First-principles data

HSE06-D3(BJ)//r2SCAN+rVV10 run on amorphous Si3N4 with 4.3 NH2 and 4.3 NH per nm², reaction N-H* + Hf(NMe2)4 → N-Hf(NMe2)3* + HNMe2 (Hf(NMe2)4 = tetrakis(dimethylamido)hafnium) at a full inhibitor layer of octylphosphonic acid (bound by OctPO3H2 + NH2* → PC8H18O3* + NH3; 4.3 per nm²), less one molecule per cell,, 1.16 nm² cell (remark: not checked against measurements; from a constrained structure, not a true saddle; its edge-sharing tetrahedra may be unusually reactive; one patch of a glass that a learned potential made; the reference layer relaxed to a lower form; the slab has a lower form) finished: transition-state energy (relative to the separated reactants) = 4.74 eV, activation barrier (from the adsorbed state) = 5.41 eV, shift of the transition-state energy by the inhibitor (inhibited less uninhibited surface, each at its best site) = 5.67 eV
r2SCAN+rVV10 run on clean (100)-oriented TiN surface, reaction MoO2Cl2 → MoO2Cl* + Cl* at a full inhibitor layer of 2,2,6,6-tetramethyl-3,5-heptanedione (enol) (bound by Hthd → C11H19O2* + ½ H2; 1.7 per nm²), 1.78 nm² supercell (remark: not checked against measurements; its electronic state is in doubt; the top may be a constrained point on the way into the layer) finished: transition-state energy (relative to the separated reactants) = -1.32 eV, shift of the transition-state energy by the inhibitor (inhibited less uninhibited surface, each at its best site) = 2.63 eV
r2SCAN+rVV10 run on bare copper(111), reaction CoCp(CO)2 → Co(C5H5)(CO)* + CO* (CoCp(CO)2 = dicarbonyl(cyclopentadienyl)cobalt) at a full inhibitor layer of aniline (bound by aniline → C6H6N* + ½ H2; 5.4 per nm²), less one molecule per cell,, 1.48 nm² supercell (remark: not checked against measurements; the top may be a constrained point on the way into the layer) finished: transition-state energy (relative to the separated reactants) = 1.87 eV, shift of the transition-state energy by the inhibitor (inhibited less uninhibited surface, each at its best site) = 2.94 eV
ωB97M-V//r2SCAN+rVV10 run on amorphous HfO2 with 6.7 OH per nm², reaction O-H* + ZrCp(NMe2)3 → O-Zr(C5H5)(NMe2)2* + HNMe2 (ZrCp(NMe2)3 = (cyclopentadienyl)tris(dimethylamido)zirconium) at a full inhibitor layer of butanethiol (bound by BuSH + OH* → C4H9S* + H2O; 3.3 per nm²), 1.19 nm² cell (remark: not checked against measurements; a surface atom is drawn up, over an unknown barrier; from a constrained structure, not a true saddle; one patch of a glass that a learned potential made) finished: transition-state energy (relative to the separated reactants) = 0.78 eV, activation barrier (from the adsorbed state) = 1.78 eV
optB88-vdW//r2SCAN+rVV10 run on amorphous MoO3 with 4.1 OH per nm² (a model of molybdenum's native oxide), reaction O-[C3H9Si]* + Ru(EtCp)2 → O-Ru(EtCp)* + [C3H9Si]EtCp (Ru(EtCp)2 = bis(ethylcyclopentadienyl)ruthenium) at a full inhibitor layer of (dimethylamino)trimethylsilane (bound by SiMe3(NMe2) + H* → SiC3H9* + C2H7N; 2.7 per nm²), less one molecule per cell,, 1.46 nm² cell (remark: not checked against measurements; a lower path may exist; a structure isn't fully relaxed; from a constrained structure, not a true saddle; its electronic state is in doubt; one patch of a glass that a learned potential made) finished: transition-state energy (relative to the separated reactants) = 4.35 eV, activation barrier (from the adsorbed state) = 5.87 eV
optB88-vdW//r2SCAN+rVV10 run on bare tungsten(110), reaction MoCp2H2 → C10H11Mo* + H* (by C-H scission; MoCp2H2 = bis(cyclopentadienyl)dihydridomolybdenum) at a full inhibitor layer of butanethiol (bound by BuSH → C4H9S* + ½ H2; 6.1 per nm²), less one molecule per cell,, 1.48 nm² supercell (remark: not checked against measurements; an unconfirmed saddle; the inhibitors move aside, over an unknown barrier; the reference layer relaxed to a lower form) finished: transition-state energy (relative to the separated reactants) = 0.70 eV, activation barrier (from the adsorbed state) = 1.42 eV
optB88-vdW//r2SCAN+rVV10 run on bare Ru(0001), reaction Ru(tmm)(CO)3 → Ru(tmm)(CO)2* + CO* (Ru(tmm)(CO)3 = tricarbonyl(trimethylenemethane)ruthenium) at a full inhibitor layer of imidazole (bound by imidazole → C3H3N2* + ½ H2; 4.4 per nm²), less one molecule per cell,, 1.57 nm² cell (remark: not checked against measurements; the inhibitors move aside, over an unknown barrier; the top may be a constrained point on the way into the layer) finished: transition-state energy (relative to the separated reactants) = 0.13 eV, shift of the transition-state energy by the inhibitor (inhibited less uninhibited surface, each at its best site) = 3.28 eV
rev-vdW-DF2//r2SCAN+rVV10 run on amorphous Al2O3 with 7.2 F per nm², reaction HfCl4 → HfCl3* + Cl* at a full inhibitor layer of (dimethylamino)trimethylsilane (bound by SiMe3(NMe2) → SiMe3(NMe2)*; 0.9 per nm²), 1.11 nm² cell (remark: not checked against measurements; from a constrained structure, not a true saddle; one patch of a glass that a learned potential made; the slab has a lower form) finished: transition-state energy (relative to the separated reactants) = -0.50 eV, activation barrier (from the adsorbed state) = 0.64 eV, shift of the transition-state energy by the inhibitor (inhibited less uninhibited surface, each at its best site) = 0.45 eV